Simulation summary

amorphous SiO2 bearing 4.1 OH groups per square nanometer, surface O atom (bonded to Si, and to Si of the adsorbate; 0.4 Å below the adsorbate-free surface's top heavy atom) beside the adsorbed product of the step O-H* + SiH2(NHtBu)2 → O-SiH2(NHtBu)* + tBuNH2, adsorbed at a surface density of 0.69 × 10¹⁴ per cm² by HSE06 ΔSCF on r2SCAN+rVV10 geometries (remark: its lab check passed, but had no case like this; one small patch, and a learned potential made the glass; the surface is metastable, as it has a lower form; the product may have lower forms) → BE(O 1s) relative to E_vac of the surface prior to adsorption (single-line experimental calibration) 538.00 eV, binding energy offset of the oxygen 1s photoemission peak from the substrate's own peak -0.17 eV